the elementary step BH$_{3}$* → BH$_{2}$* + H* on (CH$_{3}$)$_{3}$CN-covered Mo(110) with 1.7 preadsorbed (CH$_{3}$)$_{3}$CN per nm² (simulation cell of 1.75 nm² in the surface plane) was studied in r2SCAN+rVV10//rev-vdW-DF2 (remark: the same calculation in rev-vdW-DF2 missed its lab check on clean surfaces' barriers), where its E$_{TS}$ − E$_{IS}$, with the adsorbed reactant as initial state equals 0.30 eV and its activation energy of the reverse reaction from the separately adsorbed products equals 0.70 eV.

the reaction Ru(hfac)2* → Ru(hfac)* + hfac* on Ru(0001) (hfac: hexafluoroacetylacetonate) was studied in rev-vdW-DF2 (remark: this method missed its lab check), where its E$_{TS}$ − E$_{IS}$, with the adsorbed reactant as initial state equals 1.01 eV.